Crystal  Space group  System  Functional  Remark  Result
amorphous 2:3:1 indium-gallium-zinc oxide  -  O atom (neighbours Ga at 1.88 Å (which has 5 O), Ga at 1.88 Å (4 O), In at 2.15 Å (6 O), Zn at 2.33 Å (5 O)), pristine, quenched model 6  HSE06 ΔSCF on r2SCAN geometries  not checked against measurements; a learned potential made the glass  core-level O 1s binding-energy shift (relative to its element's mean in the defect-free film) 0.67 eV
interstitial Li in amorphous GeSe  -  defect charge +1, E_F at mid-gap, mean over cells (lowest-energy site in each)  PBEsol on r2SCAN geometries  not checked against measurements; a learned potential made the glass  solution energy (against bulk Li) -1.72 eV; solution energy (against a free Li atom) -3.40 eV
bare m-ZrO2(-111) surface  -  F atom (bonded to 3 Zr of the surface) of reacted CF2 (split into CF (on O and Zr) and F (on Zr)), adsorption density 0.75 nm⁻²  r2SCAN+rVV10  other products may be lower  shortest bond length F-Zr (to the surface) 2.07 Å; longest bond length F-Zr (to the surface) 2.72 Å; height above the adsorbate-free surface's top heavy atom 0.2 Å
near-interface Si vacancy in SiO2/Si(111)  -  7.8 Å on the Si side of interface 2, site bonded to 4 Si atoms  HSE06 hybrid DFT  one site in one model; this method missed its lab check  isotropic Si-29 hyperfine coupling of the atom with the most spin (charge state +1) -266.8 MHz
H2O* → OH* + H* on Rh(211) with 1.7 hfac ligands per nm² preadsorbed  -  1.78 nm² cell, hfac: hexafluoroacetylacetonate  rev-vdW-DF2  this method missed its lab check on clean surfaces' barriers; the layer rearranges into a lower form than its reference; the layer has a lower arrangement that the search missed; counts from the reactant's rearranged layer; the search may have missed a lower arrangement of the layer  activation barrier from the adsorbed reactant 1.09 eV
RuH2(PF3)3* on Al/Ru-terminated RuAl(110)  -  -  RPBE//rev-vdW-DF2  the same calculation in rev-vdW-DF2 missed its lab check; some starts fell apart, so it may be short-lived  formation energy (against Ru(s), HF(g), PH3(g) and H2(g)) -5.36 eV
boron phosphide (BP)  F-43m, No. 216  Ge_P substitutional defect at a 30° Shockley partial with B core, Burgers vector 1/6⟨112⟩, line along ⟨110⟩, glide plane (111), core structure: glide set, with its core atoms paired along the line, one defect per 12.8 Å of line  r2SCAN meta-GGA  -  distance from Ge to its nearest atom (in the bulk, charge -1) 2.04 Å; Löwdin charge of Ge (in the bulk, charge -1) 0.44 e
Cd single atom + V_Se(top) + V_Se(bottom), nearest pair, in free-standing 1T-HfSe2 monolayer  -  -  r2SCAN+rVV10  this method missed its lab check; the empty opening is metastable  binding energy (at its deepest site, against the free atom, positive if bound) 1.26 eV; energy relative to the free atom (at the transition state for passing through) -0.02 eV; energy relative to bulk Cd (at its deepest site) 0.07 eV; energy relative to bulk Cd (at the transition state for passing through) 1.31 eV; energy relative to an adatom on the pristine sheet (at its deepest site) -1.00 eV; energy relative to an adatom on the pristine sheet (at the transition state for passing through) 0.23 eV
near-interfacial H_i defect in an a-HfO2/a-In2O3 stack  -  z = 3.4 Å into a-HfO2 (z = 0 at interface 1), nearest bonded atoms 1 O at q = +1 and 2 Hf at q = -1  HISS  one site in one model; shallow levels aren't counted; its depth differs with its charge  stable charge across the gap of amorphous In2O3 1 e
the reactant complex of the gas-phase abstraction Ir(EtCp)(CO)2 + Cl → Ir(cyclo[C(CH2CH2)CHCHCHCH])(CO)2 + HCl  -  doublet  r2SCAN-D4//ωB97X-D3(BJ)  not checked against measurements  enthalpy at 298 K relative to the separated reactants -144.1 kJ/mol
Si0.5Ge0.5(100), dimers OH-terminated on Si and H-terminated on Ge, alternating sides along the row  -  band of the bend of GeH bonded to three Si (2 modes per cell) at the reacting site after the step O-H* + SiMe3(NMe2) → O-SiMe3* + HNMe2, 1.2 nm² supercell  r2SCAN+rVV10  one random arrangement of the alloy; the product may have lower forms  harmonic wavenumber (intensity-weighted mean) 560 cm-1; harmonic wavenumber with D in place of H 402 cm-1
amorphous-phase In2O3  -  In atom (neighbours O at 2.13, 2.13, 2.18, 2.26, 2.32 and 2.32 Å; nearest metal In at 3.17 Å; 3.32 Å from the defect) at an O vacancy (charge +2; the missing O was bonded to 4 In; nearest metals In at 2.1 Å, In at 2.3 Å, In at 2.6 Å, In at 2.7 Å and In at 3.3 Å)  HSE06 on r2SCAN geometries  such values missed their lab check, which had only other elements; a learned potential made the glass  quadrupole coupling C_Q of ¹¹⁵In 113 MHz; field-gradient asymmetry η 0.57
amorphous 4:1:1 indium-gallium-zinc oxide  -  Ga atom (bonded to 5 O; 3.59 Å from the defect) at an O vacancy with one H 3.6 Å away (charge -1; as H on metal; the missing O was bonded to 2 In, 1 Ga and 1 Zn; the metals nearest to the vacant site are Zn at 1.8 Å, In at 1.8 Å, Zn at 2.5 Å, In at 2.7 Å and In at 3.5 Å)  LAK on r2SCAN geometries  such values missed their lab check; a learned potential made the glass; it may ionize in a larger cell; metals trap two of the electrons, and in HSE06 such forms are almost never as stable as charge +1  quadrupole coupling C_Q of ⁷¹Ga 15.7 MHz
Si(OH)2F–OSi(OH)3 + H2O (aqueous Si–O cleavage assisted by HF, SiO2 cluster model)  -  3 additional explicit H₂O, etchant at 1 mol L⁻¹, alternative pathway (associative) rather than the lowest found  LC-ωPBE-D3(BJ)/SMD//B3LYP-D4  this method missed its lab check  Gibbs energy barrier at 25 °C (largest rise from the reactants or any minimum reached first) 67.6 kJ/mol
[Mn(C2H8N2)2(H2O)2]²⁺(aq)  -  octahedral, sextet, ligand bound by 4 amine N; ligand, in any protonation state: ethylenediamine  ωB97M-V/SMD//B3LYP-D4 with no outer waters  -  lowest Wiberg bond order from Mn to the ligand's amine N 0.17; highest Wiberg bond order from Mn to the ligand's amine N 0.18; Wiberg bond order from Mn to water 0.13
zinc-blende InP  F-43m  Mg on In's site next to P on In's site, charge 0, C1 symmetry, local vibrational mode: the 3rd highest of 12 found about its light atoms  r2SCAN meta-GGA  further local modes may be missing; less sure, as it changed much with one k-point; may lie within the host's longitudinal optical band  isotope shift of the harmonic wavenumber (²⁶Mg in place of ²⁴Mg at the defect's Mg) -1.6 cm-1
(110) CuCl  -  reaction Cu(hfac)* → Cu vacancy + Cu(hfac)(g) at a top Cu atom (originally bonded to 3 Cl), surface unit cell of 1.60 nm²  ωB97M-V//r2SCAN+rVV10  not checked against measurements; the whole slab distorted, so it may not be the real surface  desorption energy of the etch product 2.01 eV
manganese-doped wurtzite ZnO (25% of cation sites)  -  cell and ions relaxed to zero stress, single Zn36Mn12O48 SQS cell  r2SCAN meta-GGA  not checked against measurements; an electronic state is unsure  lattice constant a 3.271 Å; lattice constant c 5.255 Å
polar orthorhombic (Pca21) HfO2 with Sc on 3.12% of the cation sites and H on 1.56% of the anion sites  -  stress-free, one quasi-random Hf31ScO63H cell, uniform polarization reversal with the polar and spacer layers swapping roles  DFT-LDA  not checked against measurements  energy of the reversed state relative to the start, with the dopants left in place 9.6 meV per formula unit; spontaneous polarization (half the charge switched along c) 56.1 μC/cm²
Ta(CH3)2(NH)Cl2(ads) → Ta(CH3)(NH)Cl2(ads) + CH3(ads) on ε-TaN(10-11) (N termination)  -  -  optB88-vdW//rev-vdW-DF2  this method puts whole depositions too far uphill  reaction energy (each species adsorbed separately) -1.25 eV
niobium diboride (NbB2)  P6/mmm, No. 191  iridium diffusion via vacancies, Nb-site substitutional–vacancy pair, vacancy also on the Nb site  RPBE on r2SCAN geometries  the same calculation in r2SCAN missed its lab check; an upper bound  activation energy of diffusion at a fixed vacancy concentration 4.21 eV
gas-phase reaction MoH2Cp2 + Si(OOH)(OSiH3)3 → MoH(OOSi(OSiH3)3)Cp2 + H2  -  second reactant: a molecular model of a hydroperoxide; surface modeled: silica  ωB97M-V//ωB97X-D3(BJ)  not checked against measurements; another of the model's groups binds in the highest saddle, which may lie too low  activation enthalpy at 298 K (from separated reactants, singlet path) 122.2 kJ/mol
the reaction Si3H8* → SiH3SiH2SiH2* + H* on Co/Si-terminated CoSi(100) precovered with 8.5 Cl per nm²  -  1.17 nm² cell  harmonic transition-state theory on optB88-vdW//rev-vdW-DF2  the same calculation in rev-vdW-DF2 missed its lab check on clean surfaces' barriers; the surface itself rearranges; it may split as it lands; the layer rearranges into a higher form than its reference, and a lower one may exist  log10 of the forward rate constant in s⁻¹ (200 °C) -1.4; log10 of the forward rate constant in s⁻¹ (300 °C) 0.8; log10 of the forward rate constant in s⁻¹ (400 °C) 2.4
α-cristobalite SiO2(101) surface with 4.9 single silanol groups/nm²  -  reaction Ge-O-H* + SiMe3(NMe2) → Ge-O-SiMe3* + HNMe2 (next cycle's ligand exchange; following O-H* + GeCl4 → O-GeCl3* + HCl and then O-GeCl3* + H2O → O-GeCl2(OH)* + HCl and then O-GeCl2(OH)* + H2O → O-GeCl(OH)2* + HCl and then O-GeCl(OH)2* + H2O → O-Ge(OH)3* + HCl; the grafted Ge is bonded to one O of the surface), 1.63 nm² surface cell  rev-vdW-DF2//r2SCAN+rVV10  not checked against measurements  adsorption energy before reaction (negative if bound) -0.95 eV; reaction energy (from the separated reactants to the separated products) -0.94 eV; reaction energy (from the separated reactants to the adsorbed products, before desorption) -1.26 eV; desorption energy of the gaseous product 0.32 eV
amorphous SiO2 film with TiN(001) top and bottom electrodes and 1.7 × 10¹⁴ cm⁻² of extra oxygen  -  O atom (bonded to 2 Si at 1.64 to 1.76 Å and 1 Ti at 2.17 Å; 3.0 Å from the defect's centre; 2.1 Å into the amorphous SiO2 from the electrode's outer plane) at H on O's site (2.0 Å into the amorphous SiO2 from the electrode's outer plane) in a stack  LAK ΔSCF on r2SCAN geometries  atoms' shifts narrowly missed their lab check; one small model of the interface  core-level O 1s binding-energy shift (relative to the same atom without the defect) -0.81 eV
amorphous indium gallium oxide with an atomic In:Ga ratio of 3:1  -  O atom (neighbours In at 2.05 Å (which has 5 O), In at 2.09 Å (5 O), In at 2.19 Å (5 O); 2.44 Å from the defect) at interstitial H (charge -1; as H on metal; nearest metals In at 1.8 Å, In at 1.9 Å, In at 2.9 Å, In at 3.2 Å and In at 3.3 Å)  r2SCAN ΔSCF  not checked against measurements; a learned potential made the glass; usually not the lowest form at this charge; without the cell's charged background, about 0.2 eV higher per unit of positive charge  core-level O 1s binding-energy shift (relative to its element's mean in the defect-free film) -0.76 eV
anatase (titanium dioxide)  -  Bi_Ti, charge -1, atom: Bi with 6 O at 2.17 to 2.30 Å, part of the defect  HSE06 ΔSCF on r2SCAN geometries  such values missed their lab check, which had only other elements; the frozen core may make Bi's shifts too large  core-level Bi 4f binding-energy shift (relative to Bi on Ti's site at charge +1) -1.26 eV
niobium disilicide (NbSi2)  P6_222, No. 180  Be_Si  optB86b-vdW on r2SCAN geometries  not checked against measurements  solution energy (against bulk Be and bulk Si) 0.77 eV
gaseous ZnEt(OSiMe3)  -  name: ethyl(trimethylsiloxo)zinc  binary-encounter-Bethe (BEB) theory on Hartree-Fock orbitals with an ωB97M-V threshold  not checked against measurements  total electron-impact ionization cross section at 10 eV 0.0600 Å²
O-vacancy defect in a-In-Sn-Zn-O of metal composition In:Sn:Zn = 1:1:1 (atomic)  -  -  HSE06 (relaxed in HSE06)  a learned potential made the glass; probably too shallow; leaves out levels buried in the valence band; some of its traps are shallow in r2SCAN, and may ionise in a larger cell  standard deviation over sites of the filled Kohn-Sham defect level (charge 0) 0.26 eV
amorphous 1:2:1 indium-gallium-zinc oxide  -  O atom (bonded to 2 In and 2 Zn; 2.98 Å from the defect) at an O vacancy holding two H (charge +2; as one H on metal and a hydroxyl; the missing O was bonded to 2 Ga and 1 Zn; nearest metals Ga at 1.7 Å, Zn at 2.1 Å, Ga at 2.9 Å, Ga at 3.1 Å and Zn at 3.3 Å)  LAK on r2SCAN geometries  such values missed their lab check; a learned potential made the glass; includes a lasting rearrangement of the glass  quadrupole coupling C_Q of ¹⁷O 1.74 MHz
Pca2₁ HfO2 with 12.5% Al on cation sites, compensated by vacancies on 3.12% of O sites  -  (111)-oriented film at -2% epitaxial strain, biaxial, one Hf28Al4O62 special quasirandom structure, uniform switching through the t-phase  r2SCAN+rVV10  a more distorted form of the stress-free polar phase is lower; the tetragonal structure is distorted  mean travel of the anions relative to the cations 0.440 Å; effective charge of an anion over its travel -1.94 e